Simulation summary

crystal	system	functional	remark	interatomic screening function at 1.3 Å separation	interatomic screening function at 1.4 Å separation	interatomic screening function at 1.5 Å separation	interatomic screening function at 1.6 Å separation	interatomic screening function at 1.8 Å separation	interatomic screening function at 2 Å separation
an isolated pair of neutral Cl and Cd atoms	lowest electronic state found, the interaction energy over the bare nuclei's repulsion	scalar-relativistic r2SCAN	not checked against measurements	0.00373	0.00259	0.00172	0.00107	0.000237	-0.000190